Relaxed structures from a DFT study of these cases:
- solid Lu(C9H19N2)(C5Me5)2 (C9H19N2 has SMILES CCC(=NC(C)C)[N-]C(C)C); molecular crystal, hypothetical packing copied from the Y analogue
- gaseous Lu(C9H19N2)(C5Me5)2 (C9H19N2 has SMILES CCC(=NC(C)C)[N-]C(C)C); hypothetical packing copied from the Y analogue

They can include metastable forms, forms that only their symmetry keeps from distorting, and reference structures, such as a clean host or a free molecule. Many lattices were held, and may come from another functional.

The crystal (LuC29H49N2), relaxed in rev-vdW-DF2 with the lattice free:
{"group": "P2_1/c", "cell": {"a": 10.073, "b": 25.652, "c": 13.271, "beta": 127.28}, "sites": [["C", "4e", 0.0192, 0.2131, 0.1969], ["C", "4e", 0.0392, 0.7085, 0.0463], ["C", "4e", 0.0683, 0.1774, 0.1428], ["C", "4e", 0.0763, 0.1324, 0.601], ["C", "4e", 0.0774, 0.6616, 0.478], ["C", "4e", 0.0803, 0.6297, 0.5744], ["C", "4e", 0.0875, 0.1642, 0.5078], ["C", "4e", 0.1411, 0.2455, 0.3118], ["C", "4e", 0.1468, 0.5162, 0.1522], ["C", "4e", 0.1576, 0.7198, 0.3908], ["C", "4e", 0.1757, 0.1011, 0.42], ["C", "4e", 0.2099, 0.0293, 0.1956], ["C", "4e", 0.2164, 0.6888, 0.4999], ["C", "4e", 0.2253, 0.014, 0.922], ["C", "4e", 0.2404, 0.5157, 0.8759], ["C", "4e", 0.2458, 0.1682, 0.1945], ["C", "4e", 0.2475, 0.0372, 0.3247], ["C", "4e", 0.2487, 0.5462, 0.2734], ["C", "4e", 0.2585, 0.7396, 0.883], ["C", "4e", 0.2769, 0.5341, 0.3897], ["C", "4e", 0.3453, 0.5913, 0.2936], ["C", "4e", 0.3495, 0.0973, 0.5456], ["C", "4e", 0.3758, 0.6108, 0.2029], ["C", "4e", 0.3821, 0.6955, 0.6272], ["C", "4e", 0.3894, 0.5719, 0.4814], ["C", "4e", 0.432, 0.6075, 0.4219], ["C", "4e", 0.4327, 0.1478, 0.0131], ["C", "4e", 0.4733, 0.1354, 0.5536], ["C", "4e", 0.4736, 0.5665, 0.6204], ["H", "4e", 0.0208, 0.1006, 0.9696], ["H", "4e", 0.0235, 0.7316, 0.97], ["H", "4e", 0.0256, 0.7348, 0.1046], ["H", "4e", 0.0528, 0.6196, 0.9446], ["H", "4e", 0.0578, 0.5415, 0.0712], ["H", "4e", 0.0662, 0.6546, 0.6356], ["H", "4e", 0.0743, 0.0148, 0.6555], ["H", "4e", 0.0799, 0.2214, 0.8215], ["H", "4e", 0.082, 0.0145, 0.1263], ["H", "4e", 0.1149, 0.1566, 0.6833], ["H", "4e", 0.1182, 0.5344, 0.8076], ["H", "4e", 0.1429, 0.0391, 0.8387], ["H", "4e", 0.1552, 0.0973, 0.6358], ["H", "4e", 0.1608, 0.0056, 0.9639], ["H", "4e", 0.167, 0.6926, 0.1057], ["H", "4e", 0.1986, 0.6083, 0.638], ["H", "4e", 0.21, 0.2233, 0.4012], ["H", "4e", 0.2139, 0.182, 0.5633], ["H", "4e", 0.216, 0.7332, 0.7855], ["H", "4e", 0.2227, 0.0658, 0.1592], ["H", "4e", 0.2264, 0.0024, 0.6309], ["H", "4e", 0.2357, 0.238, 0.8038], ["H", "4e", 0.2508, 0.7016, 0.9187], ["H", "4e", 0.2552, 0.1429, 0.1323], ["H", "4e", 0.2595, 0.5119, 0.9665], ["H", "4e", 0.2658, 0.6057, 0.1038], ["H", "4e", 0.2969, 0.0006, 0.2028], ["H", "4e", 0.3064, 0.2056, 0.2019], ["H", "4e", 0.315, 0.1323, 0.9906], ["H", "4e", 0.3214, 0.1507, 0.2897], ["H", "4e", 0.337, 0.0373, 0.9928], ["H", "4e", 0.3372, 0.5421, 0.8905], ["H", "4e", 0.3429, 0.1056, 0.6236], ["H", "4e", 0.3697, 0.7236, 0.6846], ["H", "4e", 0.3777, 0.0517, 0.3895], ["H", "4e", 0.3887, 0.5713, 0.6463], ["H", "4e", 0.3916, 0.7499, 0.4406], ["H", "4e", 0.3969, 0.0572, 0.5607], ["H", "4e", 0.4036, 0.6326, 0.8533], ["H", "4e", 0.4046, 0.1604, 0.9229], ["H", "4e", 0.4117, 0.6523, 0.2173], ["H", "4e", 0.4247, 0.0949, 0.8245], ["H", "4e", 0.4303, 0.176, 0.5412], ["H", "4e", 0.4312, 0.6591, 0.6821], ["H", "4e", 0.4641, 0.1829, 0.0717], ["H", "4e", 0.4707, 0.0272, 0.8473], ["H", "4e", 0.4774, 0.7115, 0.62], ["H", "4e", 0.4789, 0.5887, 0.2147], ["H", "4e", 0.4905, 0.1274, 0.4807], ["Lu", "4e", 0.1112, 0.6222, 0.311], ["N", "4e", 0.0581, 0.1329, 0.4038], ["N", "4e", 0.1327, 0.0753, 0.3159]]}

A free molecule (29 C, 49 H, 1 Lu and 2 N atoms), relaxed in rev-vdW-DF2:
81
pbc="F F F"
H 4.394 3.053 1.168
H 3.667 1.556 1.797
H 4.037 1.701 0.069
H 0.06 3.295 4.049
H -1.231 2.761 2.945
H 0.114 3.733 2.322
H 0.716 -0.375 3.606
H -0.932 0.284 3.446
H 0.143 0.875 4.737
H 2.246 0.095 -2.971
H 2.112 1.488 -4.072
H 0.64 0.708 -3.444
H 0.894 3.974 -1.555
H -0.011 3.092 -2.799
H 1.584 3.784 -3.19
H 0.417 -3.994 2.782
H -1.186 -3.438 2.277
H -0.129 -2.362 3.209
H -0.436 -5.1 -0.328
H -1.299 -4.102 -1.507
H -1.804 -4.11 0.197
H 3.581 -1.827 1.907
H 2.238 -1.809 3.062
H 2.676 -0.329 2.178
H 1.677 -3.613 -2.813
H 1.332 -1.919 -3.206
H 0.001 -3.067 -2.979
H 4.1 -1.674 -0.395
H 3.355 -0.129 -0.835
H 3.38 -1.472 -2
H -3.048 0.978 -3.591
H -1.491 0.148 -3.712
H -1.555 1.84 -3.175
H -1.264 3.004 0.167
H -3.025 3.19 0.023
H -2.016 3.155 -1.435
H -3.741 -1.709 -2.96
H -3.134 -2.953 -1.854
H -2.039 -2.187 -3.024
H -4.3 0.937 1.915
H -2.787 1.822 2.182
H -2.944 0.133 2.716
H -4.597 -1.773 1.076
H -3.057 -2.239 1.812
H -3.576 -2.985 0.285
H 1.978 3.432 1.58
H 2.336 3.566 -0.133
H 1.688 1.809 3.014
H 2.729 2.178 -1.756
N 0.51 1.192 1.363
N 1.009 1.333 -0.849
C 3.672 2.253 0.946
C -0.149 2.934 3.029
C 0.111 0.535 3.69
C 1.669 1.002 -3.189
C 0.997 3.282 -2.403
C -0.142 -3.116 2.407
C -0.933 -4.122 -0.472
C 2.569 -1.422 2.088
C 0.991 -2.772 -2.6
C 3.252 -1.22 -0.937
C -2.061 0.868 -3.102
C -2.142 2.713 -0.436
C -2.878 -2 -2.333
C -3.197 0.841 1.911
C -3.55 -2.041 0.845
C 2.278 2.851 0.699
C 0.624 1.63 2.755
C 1.669 1.958 -1.997
C 1.226 1.79 0.396
C 0.445 -2.608 1.12
C 0.039 -3.017 -0.186
C 1.641 -1.839 0.986
C 0.954 -2.46 -1.13
C 1.954 -1.747 -0.401
C -2.228 0.41 -1.684
C -2.318 1.225 -0.515
C -2.585 -0.925 -1.328
C -2.723 0.385 0.564
C -2.89 -0.94 0.067
Lu -0.302 -0.394 -0.091

A free molecule (29 C, 49 H, 1 Lu and 2 N atoms), relaxed in rev-vdW-DF2:
81
pbc="F F F"
H 4.393 3.031 1.216
H 3.645 1.539 1.832
H 4.054 1.678 0.112
H 0.067 3.298 4.055
H -1.224 2.779 2.945
H 0.132 3.742 2.329
H 0.683 -0.38 3.596
H -0.954 0.311 3.452
H 0.141 0.872 4.74
H 2.174 0.007 -2.929
H 2.16 1.39 -4.052
H 0.626 0.71 -3.457
H 0.959 3.961 -1.591
H 0.029 3.078 -2.814
H 1.638 3.724 -3.224
H 0.425 -3.998 2.773
H -1.188 -3.531 2.212
H -0.22 -2.396 3.171
H -0.442 -5.082 -0.39
H -1.271 -4.066 -1.581
H -1.819 -4.09 0.106
H 2.172 -1.835 3.089
H 2.685 -0.375 2.213
H 3.543 -1.905 1.971
H 1.982 -2.525 -3.045
H 0.307 -1.98 -3.187
H 0.657 -3.687 -2.867
H 4.099 -1.567 -0.265
H 3.32 -0.083 -0.836
H 3.465 -1.483 -1.918
H -1.5 0.144 -3.715
H -1.552 1.836 -3.176
H -3.051 0.983 -3.585
H -3.041 3.2 -0.032
H -1.954 3.147 -1.433
H -1.292 3.004 0.207
H -3.19 -2.937 -1.849
H -2.008 -2.241 -2.974
H -3.688 -1.687 -3.003
H -2.967 0.137 2.713
H -4.302 0.968 1.904
H -2.775 1.824 2.184
H -4.592 -1.77 1.091
H -3.047 -2.236 1.816
H -3.577 -2.982 0.293
H 1.978 3.437 1.567
H 2.365 3.54 -0.143
H 1.687 1.802 3.021
H 2.748 2.119 -1.756
N 0.508 1.195 1.368
N 1.007 1.325 -0.845
C 3.672 2.234 0.98
C -0.141 2.942 3.033
C 0.096 0.54 3.691
C 1.663 0.945 -3.175
C 1.043 3.251 -2.426
C -0.168 -3.154 2.374
C -0.93 -4.1 -0.539
C 2.542 -1.463 2.123
C 0.974 -2.661 -2.626
C 3.265 -1.182 -0.879
C -2.063 0.867 -3.102
C -2.137 2.714 -0.44
C -2.87 -2.003 -2.33
C -3.201 0.851 1.908
C -3.546 -2.037 0.853
C 2.287 2.84 0.7
C 0.622 1.632 2.76
C 1.684 1.919 -1.998
C 1.229 1.785 0.398
C 0.432 -2.623 1.102
C 0.04 -3.002 -0.217
C 1.628 -1.851 0.998
C 0.968 -2.429 -1.139
C 1.962 -1.732 -0.382
C -2.225 0.409 -1.683
C -2.316 1.227 -0.517
C -2.584 -0.925 -1.325
C -2.725 0.39 0.564
C -2.891 -0.937 0.069
Lu -0.305 -0.393 -0.08
